r²SCAN+rVV10 run on pristine Co(0001), surface Co atom (bonded to H and 9 Co, and to Si of the adsorbate; 0.1 Å above the adsorbate-free surface's top heavy atom; one of 2 alike) beside reacted SiH2Cl2 (split into Cl2Si (on Co) and 2 × H (on Co)), coverage 1.19 per nm² (remark: other products may be lower) finished: cobalt–hydrogen bond length = 1.65 angstrom, d_min(Co–Co) = 2.43 angstrom, longest Co-Co bond distance = 2.56 angstrom, length of the Co-Si bond to the adsorbed species = 2.20 angstrom